First-principles data

Q: What does HISS give for Ag2ZnF5(001) (Cmcm, No. 63) (t_film = 5.3 Å)?
A: The density of states within about 0.2 eV of the Fermi level is 0.453 states/eV per atom.

Q: What does hybrid DFT (HSE06) give for the (010) surface of Ta2Ni5 (Ibam) (10.9 Å film)?
A: The density of states within about 0.2 eV of the Fermi level is 0.518 states/eV per atom.